First-principles data

| formula | system | method | remark | initial-state contribution to the In 1s binding energy shift from the average over In atoms in the defect-free film [eV] | initial-state In 1s core-level shift (CLS) from the same atom's binding energy in the pristine structure [eV] |
|---|---|---|---|---|---|
| InGaZnO4 (amorphous) | In atom (bonded to 5 O; to 6 O without the defect; 2.37 Å from the defect) at an O vacancy holding one H (charge -1; as H on metal; the missing O was bonded to 2 Ga and 1 Zn; nearest metals In at 2.0 Å, In at 2.1 Å, In at 2.4 Å, Ga at 2.8 Å and Ga at 3.5 Å) | r2SCAN | not checked against measurements; a learned potential made the glass; it may ionize in a larger cell; metals trap two of the electrons, and in HSE06 such forms are almost never as stable as charge +1; without the cell's charged background, about 0.2 eV higher per unit of positive charge; with the core hole its sign may differ | 0.26 | 0.17 |